orthorhombic Al1 Cu1 S2 [Pmn2$_{1}$] by DFT-HSE06 → energy at which optical absorption first reaches 10 per micrometre 3.318 eV, optical reflectivity at a wavelength of 589 nm 20.83 %, refractive index at 589 nm 2.677, imaginary part of the refractive index at 589 nm 0.072, refractive index at 193 nm 2.580 [lab value: Al1 Cu1 S2 (chalcopyrite, I-42d): refractive index 2.4]
In3Al2B2N7 [I4mm] by DFT-r2SCAN → electronic DOS in a window of about ±0.4 eV centered on the Fermi energy 0.134 states/eV per atom